compound, space group, method, hole mass (harmonic mean over directions) [m_e], shear modulus (Hill average) [GPa], Young's modulus (Hill average) [GPa], elastic constant C11 [GPa], elastic constant C12 [GPa]
In4Al3P6Sb, R3m, r2SCAN meta-GGA, 0.297, 37.72, 96.14, 127.7, 45.29